Formula & Symmetry & Case & Theory & Atomic volume [Å^3/atom] \\
\hline
Ba₂O₆RuTi & #38 & - & PBE & 13.0 \\
B₂MnO₆V & #148 & - & vdW-DF-C09 & 8.9 \\
AgAl₂Be₂Ni & #6 & pressurized to 12 GPa & PBE & 12.1 \\
MgO₂Zn & #166 & +0.8% equibiaxial strain in (0001) & PBE+D3 & 9.9 \\